Crystal & Space group & System & Method & Remark & Result \\
\hline
TiC & Fm-3m & O migration by the interstitial mechanism, at rest O takes a site of C and pushes that atom out & PBEsol on rescaled r²SCAN geometries & not checked against measurements; a lower path may have been missed & migration barrier for diffusion in three dimensions (without zero-point energy) 4.34 eV; migration barrier for diffusion in three dimensions (with zero-point energy from r2SCAN) 4.31 eV \\
VSi2 & P6222, No. 180 & diffusion of interstitial Br, host Si pushed off its site and replaced by Br in the relaxed initial state & PBEsol on rescaled r²SCAN geometries & not checked against measurements; the lowest interstitial has a host atom off its site, which may take a high barrier to reach; in the undisturbed crystal it would dissolve less, bind to vacancies much more strongly and perhaps move faster; the small cell strains the saddle, raising its energy & migration barrier for diffusion in three dimensions (without zero-point energy) 1.61 eV; migration barrier for diffusion in three dimensions (with zero-point energy from r2SCAN) 1.61 eV \\
WSi2 & I4/mmm, No. 139 & diffusion of interstitial Cl & RPBE on rescaled r²SCAN geometries & not checked against measurements & migration barrier for diffusion in three dimensions (without zero-point energy) 1.82 eV; migration barrier for diffusion in three dimensions (with zero-point energy from r2SCAN) 1.80 eV \\
RhSi & Pnma, No. 62 & diffusion of interstitial I, host Si pushed off its site and replaced by I in the relaxed initial state & r²SCAN & not checked against measurements; the lowest interstitial has a host atom off its site, which may take a high barrier to reach; the small cell strains the interstitial, raising its energy; the small cell strains the saddle, raising its energy; a lower path may have been missed & migration barrier for diffusion in three dimensions (without zero-point energy) 3.18 eV; migration barrier for diffusion in three dimensions (with zero-point energy) 3.17 eV \\